Computed values

crystal, symmetry, case, method, theoretical band gap E_g [eV], experimental value
orthorhombic PbO, -, "2D form, 3-layer-thick film", r²SCAN+D3(BJ), 2.65, "bulk PbO (massicot, Pbcm): band gap = 2.8 eV"
wurtzite CdO, P63mc, "(11-20) surface, 3.6 Å film", LDA, 1.22, bulk CdO (Fm-3m): optical gap = 2.5 eV (direct)